DFT results

With ωB97M-V/C-PCM//B3LYP-D4, we obtain for the aqueous Si–Ge oxidation reaction between H₂SO₅ and the SiH₂(OH)–GeH₃ molecular cluster model of SiGe (3 extra explicit H2O, preassociated etchant at 1 mol/L, multistep oxidation) (remark: this method missed its lab check) a Gibbs energy of the reactant complex relative to the separated reactants (25 °C) of 16.5 kJ/mol, a Gibbs energy of the intermediate relative to the separated reactants (adduct, 25 °C) of 43.9 kJ/mol, a Gibbs energy of the second transition state relative to the separated reactants (Si-O forms, Ge-O forms, Si-Ge breaks, O-O breaks and H transfer, 25 °C) of 101.2 kJ/mol and a Gibbs energy of the product complex relative to the separated reactants (25 °C) of -453.4 kJ/mol.
With optB86b-vdW on r2SCAN geometries, we obtain for an Os dopant on a Mo site in molybdenum monocarbide (MoC) (P6̄m2, #187) (chemical-potential range limited by precipitation of the pure elements or by vacancies forming spontaneously, without other compounds as competing phases) (remark: not checked against measurements) a solution energy (Mo-rich, Os from bulk Os) of 0.85 eV and a solution energy (C-rich, Os from bulk Os) of 0.40 eV.
With r2SCAN+rVV10, we obtain for the ligand transfer O* + CH3COCl → O-CO(CH3)* + Cl*, which hands Cl to a top Si atom (originally bonded to 4 O) on a-SiO₂ carrying 1.4 free OH nm⁻² (1.45 nm² surface cell) (remark: one patch of a glass that a learned potential made; the site is in a strained three-membered ring; the surface is metastable, as it has a lower form) a length of the new Cl-Si bond in the product of 2.07 Å and a length of the new C-O bond in the product of 1.36 Å.
With DFT-r2SCAN, we obtain for an O atom (bonded to 2 In and 1 Ga; 3.88 Å from the defect) at interstitial H (charge -1; as a hydroxyl; nearest metals Ga at 2.6 Å, In at 2.6 Å, In at 2.6 Å, Ga at 3.1 Å and In at 3.2 Å) in amorphous indium gallium oxide with an atomic In:Ga ratio of 1:1 (remark: such values missed their lab check; a learned potential made the glass; it may ionize in a larger cell; metals trap two of the electrons, and in HSE06 such forms are almost never as stable as charge +1; includes a lasting rearrangement of the glass) a quadrupole coupling C_Q of ¹⁷O of 4.42 MHz and a field-gradient asymmetry η of 0.31.
With r2SCAN ΔSCF on r2SCAN+rVV10 geometries, we obtain for a surface Al atom (bonded to 3 N, and to O of the adsorbate; level with the adsorbate-free surface's top heavy atom; Al-N 1.78 to 1.91 Å, Al-adsorbate O 1.82 Å) beside intact adsorbed Mo(CO)6 on bare AlN(10-10) (coverage 1.08 per nm²) (remark: its lab check passed, but had no case like this; a bond of the surface opens) a core-level Al 2p3/2 binding-energy shift (relative to the substrate's own line) of 0.06 eV, an initial-state part of the Al 2p3/2 shift (relative to the substrate's own line) of -0.11 eV and a final-state (screening) part of the Al 2p3/2 shift (relative to the substrate's own line) of 0.17 eV.
With r2SCAN ΔSCF, we obtain for an In atom (neighbours O at 2.02, 2.05, 2.06 and 2.10 Å; nearest metal In at 3.20 Å; 2.22 Å from the defect) at an O vacancy (charge +2; the missing O was bonded to 3 In; nearest metals In at 2.2 Å, In at 2.4 Å, In at 2.6 Å, In at 3.0 Å and In at 3.4 Å) in In₂O₃ (amorphous) (remark: not checked against measurements; a learned potential made the glass; without the cell's charged background, about 0.2 eV higher per unit of positive charge) a core-level In 3d binding-energy shift (relative to its element's mean in the defect-free film) of 0.59 eV.
With ωB97X-D3(BJ), we obtain for the transition state of the gas-phase protolysis Pt(CH3)2(cod) + (CH3)3CNH2 → Pt((CH3)3CNH)(CH3)(cod) + CH4 (singlet path; cod: 1,5-cyclooctadiene) a Pt-C distance (breaking bond) of 2.49 Å, a Pt-C Mayer bond order (breaking bond) of 0.45, a H-N distance (breaking bond) of 1.32 Å, a H-N Mayer bond order (breaking bond) of 0.35, a Pt-N distance (forming bond) of 2.21 Å and a Pt-N Mayer bond order (forming bond) of 0.43.
Calculations on the band of the umbrella of SiH3 bonded to Ge (mixed with the umbrella of SiH3 bonded to Si; one mode per cell) at the reacting site after the step Si2H6(g) → SiH3* + SiH3* (at two bonded surface atoms (bare Si and bare Ge)) on Si(110) slab with H atoms on the remaining surface sites (cell area 1.3 nm²) with DFT-PBEsol (remark: not checked against measurements; the product may have lower forms; rough, from few k-points) yield an infrared intensity (per cell, summed over both in-plane directions) of 330 km/mol.
Calculations on a N dopant on an O site complexed with a Hf dopant on a Zr site in baddeleyite (zirconium oxide) (charge +4, at a 3-fold site of O, C1 symmetry, local vibrational mode: the highest of 2) with DFT-r2SCAN (remark: its lab check passed, but had no case like this) yield an isotope shift of the harmonic wavenumber (¹⁵N in place of ¹⁴N at the defect's N) of -22.6 cm-1.
Calculations on a Se dopant on an As site in B3 aluminium arsenide (most stable configuration of each charge state) with DD-r2SCAN (remark: not checked against measurements) yield an isotropic principal value of the elastic dipole (positive if it expands the crystal) (charge +1, Fermi level at the valence band top) of 0.4 eV.
Calculations on an Ir dopant on a Hf site in monoclinic hafnium dioxide (charge 0, spin 1/2, about C1 symmetry, nucleus: O with 1 Ir at 1.94 Å and 2 Hf at 2.06 to 2.16 Å, 1.94 Å from the atom with the most spin) with DFT-HSE06 yield a net p spin on the atom (in its PAW sphere) of 0.053 electrons.
Calculations on one H2O molecule in amorphous ZrSiO4 (at one cell's bottleneck, in a ring of 4 Zr, 3 Si and 7 O atoms, centred 1.6 Å from the nearest atom of the undisturbed glass, closest contact H to O 1.71 Å, at the transition state) with r2SCAN+rVV10 (remark: a learned potential made the glass; for the intact gas, which may also react with the glass) yield a harmonic wavenumber of the guest with the glass held still (highest mode) of 3770 cm-1, a harmonic wavenumber of the guest with the glass held still (2nd highest mode) of 3300 cm-1, a harmonic wavenumber of the guest with the glass held still (3rd highest mode) of 1620 cm-1, a harmonic wavenumber of the guest with the glass held still (4th highest mode) of 800 cm-1, a harmonic wavenumber of the guest with the glass held still (5th highest mode) of 620 cm-1 and a harmonic wavenumber of the guest with the glass held still (6th highest mode) of 530 cm-1.